DFT results

Within r2SCAN, an extra Ca atom in amorphous Si3N4 (charge 0, mean over cells' lowest sites) (remark: not checked against measurements; a learned potential made the glass; the guest binds to a flaw of the glass in some cells) is found to have a dissolution energy relative to bulk Ca of -2.04 eV and an insertion energy relative to an isolated Ca atom of -4.15 eV. Within rev-vdW-DF2, one Ge atom filling a single Si vacancy 4.4 Å beneath the Co/Si-terminated (100) facet of CoSi is found to have a signed vertical distance of Ge above the clean slab's top atoms of -4.38 Å, a distance of Ge from the ideal lattice position of 0.01 Å, a shortest d(Ge–Co) of 2.35 Å, a shortest d(Ge–Si) of 2.75 Å, a Ge Bader charge of 0.20 e and a maximum atomic displacement d<sub>max</sub> in the host of 0.05 Å. Within optB88-vdW//r²SCAN+rVV10, the reaction NH2* + BuSH → SBu* + NH3 (BuSH = butanethiol) on Si(100)-(2×1) with one Si–NH<sub>2</sub> and one Si–H per dimer and all Si–NH<sub>2</sub> sites along the same edge of the row (1.18 nm² cell) (remark: r2SCAN+rVV10 missed its lab check on barriers) is found to have an activation energy from the adsorbed state of 0.51 eV and a transition-state energy relative to the separated reactants of -0.15 eV. A vacancy of Zn next to interstitial H in InGaZnO4 [P2/m] (Ga and Zn ordered in rows, charge -1, Cs symmetry, local vibrational mode: the 3rd highest of 3, a bend or wag of H across its bond to O) was studied in PBEsol at r²SCAN's lattice, where its harmonic frequency equals 720 1/cm. pseudomorphic Fe on Ir(100) (1 monolayer) was studied in r²SCAN+rVV10, where its electron work function equals 4.57 eV, its shortest distance between the first layer and substrate Ir atoms equals 2.63 Å, its first-layer Bader charge per atom equals 0.40 e, its unsigned Hirshfeld spin moment per atom in the outermost layer equals 3.17 Bohr magnetons and its d-band center of the top layer relative to the Fermi level equals -1.39 eV. Ca-doped polar orthorhombic ZrO<sub>2</sub> (Pca2₁) with Ca on 3.12% of cation sites and charge-compensating vacancies on 1.56% of O sites ((001) film at +2% biaxial strain, one quasi-random Zr31CaO63 cell, single domain, axis 1 the long one and 3 along the polarization as counted from fluorite) was studied in PBEsol (remark: not checked against measurements), where its d33,f (clamped film, out-of-plane) equals -6.16 pm/V. The Ge<sub>Si</sub> defect in beta-trisilicon tetranitride [P6<sub>3</sub>/m, no. 176] (charge 0, atom: Si with 4 N at 1.72 to 1.74 Å, 3.1 Å from the defect) was studied in PBEsol ΔSCF on r²SCAN geometries (remark: such values missed their lab check; the frozen core may make Si's shifts 10 to 20% too large), where its ΔBE(Si 2p) vs. defect-free bulk equals -0.06 eV. H⁺ fragment ion production via e⁻ + GeH(NH<sub>2</sub>)<sub>2</sub> → Ge(NH<sub>2</sub>)<sub>2</sub> + H⁺ + 2e⁻ in the gas phase was studied in ωB97M-V//ωB97X-D3(BJ) (remark: not checked against measurements), where its thermochemical threshold at 0 K equals 14.56 eV. Within rev-vdW-DF2, the Ir(PF<sub>3</sub>) adsorbate on Ir(111) is found to have a shortest bond from adsorbate Ir to surface Ir of 2.50 Å, a r(Ir–P) within the adsorbate of 2.17 Å and a r(F–P) within the adsorbate of 1.58 Å. The reaction butanal → C4H7O* + H* (by C-H scission) on clean (111) facet of Pt (1.07 nm² cell) was studied in rev-vdW-DF2//r²SCAN+rVV10 (remark: r2SCAN+rVV10 missed its lab check on barriers; its electronic state is in doubt), where its activation energy from the adsorbed state equals 0.11 eV and its transition-state energy relative to the separated reactants equals -0.53 eV. Within RPBE//rev-vdW-DF2, adsorbed CH<sub>2</sub>C(CH)CH<sub>2</sub> on Si-terminated tetragonal MoSi<sub>2</sub>(112) (remark: the same calculation in rev-vdW-DF2 missed its lab check) is found to have a formation energy w.r.t. CH<sub>4</sub>(g) + H<sub>2</sub>(g) of 4.72 eV. Within r2SCAN, fluorine substituting for oxygen in amorphous indium gallium oxide with In:Ga = 2:1 (at an O site originally bonded to In at 2.08 Å, In at 2.14 Å, In at 2.15 Å, In at 2.40 Å, Fermi level at the conduction band minimum, against ½F2 and ½O2) (remark: a learned potential made the glass; not checked against measurements; one site in one model; in a larger cell the conduction band may take its electrons) is found to have a defect formation energy, q = -1 of 1.66 eV. Ni on the Al site at the coincidence interface between NiAl(110) and Si-terminated 3C-SiC(111) (one antisite atom per 1.16 nm², matched at 10:14 surface cells, rotated by 10.9°, SiC strained by 1.4% and -0.6%) was studied in PBEsol (remark: the same calculation in r2SCAN missed its lab check; an idealized interface, with no sites tried inside the SiC; includes a transfer of charge that parted faces wouldn't have), where its Rice–Wang ΔW<sub>sep</sub> per antisite atom (SiC fracture surface, < 0 embrittling) equals 2.03 eV. Within ωB97M-V//PBE0-D3(BJ), the gas-phase reaction Pb(OiPr)2 → PbH(OiPr) + Me2CO (remark: not checked against measurements; the saddle lies below the separated products) is found to have a ΔH^‡(298 K), single step of 94.7 kJ/mol, a ΔG‡ (298 K, 1 bar), one step of 97 kJ/mol, a ΔG‡ (500 K, 1 bar), one step of 98 kJ/mol and a ΔG‡ (700 K, 1 bar), one step of 98 kJ/mol. Within CCSD(T)//ωB97X-D3(BJ), gaseous IrOF2 (name: difluorooxoiridium) (remark: not checked against measurements; spin-contaminated) is found to have a VDE of the anion of 3.46 eV. Within rev-vdW-DF2//r²SCAN+rVV10, the reaction [C2H3O2]* + HfCp2Me2 → Me* + [C2H3O2]Hf(C5H5)2Me (HfCp2Me2 = bis(cyclopentadienyl)dimethylhafnium) at a full inhibitor layer of acetic acid (bound by AcOH + OH* → C2H3O2* + H2O; 3.4 per nm²) on amorphous SiO<sub>2</sub> with 4.1 OH/nm² (1.45 nm² cell) (remark: not checked against measurements; one patch of a glass that a learned potential made; the slab has a lower form) is found to have a reaction energy from the separated reactants to the adsorbed products of -1.66 eV.